Computed values

When an O atom (bonded to 1 In, 1 Ga and 1 Zn at 1.85 to 2.01 Å) in glassy InGaZnO₄ (no defects, quench #1) is calculated with r2SCAN meta-GGA (remark: such values missed their lab check; a learned potential made the glass), the quadrupole coupling C_Q of ¹⁷O is 5.22 MHz and the field-gradient asymmetry η is 0.19.